First-principles data

Task: estimate the r²SCAN result for a Si dangling bond (backed by two Si and one Ge) with B in place of the Si near the interface of SiO2 on Si0.5Ge0.5(001) strained to Si (0.8 Å deep in Si0.5Ge0.5, measured from interface 2) (remark: one site in one model; the same calculation in HSE06 missed its lab check).
Answer: ε(0/-1) − E_VBM, Si0.5Ge0.5 0.14 eV

Q: What does HISS give for a Si vacancy near the heterointerface of Si0.5Ge0.5 coherently grown on Si(001) (d = 4.8 Å into Si from interface 1, 4 bonded Si neighbours) (remark: one site in one model; the same calculation in HSE06 missed its lab check)?
A: The ε(0/-1) − E_VBM, Si0.5Ge0.5 is 0.36 eV and the ε(-1/-2) − E_VBM, Si0.5Ge0.5 is 0.62 eV.